DFT results

SevenNet-l3i5 (machine-learned potential) predicts that Rb$_2$TeO$_2$F$_4$ (space group I4/m) has a formation energy from the elements of -2.1 eV atom⁻¹.

LDA gives LaYNiCu (space group Amm2) (remark: doubtful: it includes the strain energy of another functional's geometry) a formation energy from the elements of -0.2 eV atom⁻¹.

r2SCAN gives Fr4Zn2Cd2SbAs3 (space group Imm2) a formation energy from the elements of -0.4 eV atom⁻¹.

HSE06 gives Ti$_4$Ru$_5$Al (space group P4/mmm) (remark: doubtful: it includes the strain energy of another functional's geometry) a formation energy from the elements of -1.0 eV atom⁻¹.

HSE06 predicts that WMo$_9$ (space group P4/mmm) (remark: doubtful: it includes the strain energy of another functional's geometry) has a formation energy from the elements of 0.0 eV atom⁻¹.

revTPSS gives HgSbTeI (space group Cm) (remark: doubtful: it includes the strain energy of another functional's geometry) a formation energy from the elements of -0.2 eV atom⁻¹.

r2SCAN gives TiNiSi (space group P$\bar{6}$2m) a formation energy from the elements of -0.8 eV atom⁻¹.

r2SCAN predicts that Y$_2$Ni$_6$B (space group Fm$\bar{3}$m) has a formation energy from the elements of -0.4 eV atom⁻¹.

r2SCAN+D3(BJ) gives Sn$_2$Te$_3$S (space group Fmm2) a formation energy from the elements of -0.2 eV atom⁻¹.

PET-OMat-S (machine-learned potential) predicts that Mo$_4$CoGaSe$_8$ (space group F$\bar{4}$3m) has a formation energy from the elements of -0.4 eV atom⁻¹.

PBEsol gives La$_3$MnFeSb$_3$O$_{14}$ (space group R$\bar{3}$m) a formation energy from the elements of -2.2 eV atom⁻¹.

r2SCAN+SOC gives MgTi$_2$Ir$_2$ (space group P4/mbm) (remark: doubtful: it includes the strain energy of another functional's geometry) a formation energy from the elements of -0.7 eV atom⁻¹.